DFT results

LDA predicts that a (100) surface slab of SrZn2Al2 (thickness t ≈ 8 Å (ordered-cell indices)) (remark: doubtful) has an average DOS within approximately ±0.2 eV of the Fermi level of 0.465 states/eV per atom. WC predicts that Hf2MoPd (Fm-3m) has an average DOS within approximately ±0.2 eV of the Fermi level of 0.418 states/eV per atom and a Fermi-surface average of vF of 4.356 10⁵ m/s. LDA gives a (001) film of HfSi (about 8 Å thick) an average DOS within approximately ±0.2 eV of the Fermi level of 0.811 states/eV per atom. LDA gives the (1 0 0) surface plane of Hf2PdSi2 (Immm) (3.8 Å slab) an average DOS within approximately ±0.2 eV of the Fermi level of 0.923 states/eV per atom.